DFT results

The reaction O-H* + Hf(NMe2)4 → O-Hf(NMe2)3* + HNMe2 (Hf(NMe2)4 = tetrakis(dimethylamido)hafnium) at a full inhibitor layer of p-toluidine (bound by toluidine + OH* → C7H8N* + H2O; 4.2 per nm²) on a-HfO2 with an OH site density of 6.7 sites/nm² (10 Pa gas pressure, 1.19 nm² cell) was studied in transition-state theory on ωB97M-V//r²SCAN+rVV10 (remark: not checked against measurements; from a constrained structure, not a true saddle; one patch of a glass that a learned potential made; the final products' energy is unknown; with estimated vibrations), where its log10 of the net rate per site in s⁻¹, ignoring competing reactions (150 °C) equals -65.1, its log10 of the net rate per site in s⁻¹, ignoring competing reactions (250 °C) equals -53.7 and its log10 of the net rate per site in s⁻¹, ignoring competing reactions (350 °C) equals -45.9.

The reaction O-H* + AlH3(NMe3) → O-AlH2(NMe3)* + H2 (AlH3(NMe3) = trihydrido(trimethylamine)aluminium) at a full inhibitor layer of (dimethylamino)trimethylsilane (bound by SiMe3(NMe2) + H* → SiC3H9* + C2H7N; 0.7 per nm²) on methylated amorphous SiO2 as a model for SiOCH, with 2.8 Si–CH3 nm⁻² and 1.4 OH nm⁻² (1.45 nm² supercell) was studied in HSE06-D3(BJ)//r²SCAN+rVV10 (remark: not checked against measurements; one patch of a glass that a learned potential made; the slab may have a lower form), where its transition-state energy (relative to the separated reactants) equals 0.91 eV, its activation barrier (from the adsorbed state) equals 1.51 eV, its shift of the transition-state energy by the inhibitor (inhibited less uninhibited surface, each at its best site) equals 1.22 eV, its reaction energy (from the separated reactants to the adsorbed products) equals -0.11 eV and its reaction energy (from the separated reactants to the separated products) equals -0.20 eV.